Computed values

CaEuP2O7 (P-1); r2SCAN shifted to the HSE06 gap; refractive index at 589 nm (at 43° from a): 1.66; refractive index at 589 nm (at 39° from b): 1.67; refractive index at 589 nm (at 24° from c): 1.69
HfZrSe6 (Pm); r2SCAN+rVV10 shifted to the HSE06 gap; refractive index at 589 nm (perpendicular to the ab plane): 3.12; refractive index at 589 nm (along b): 3.99; refractive index at 589 nm (along a): 4.10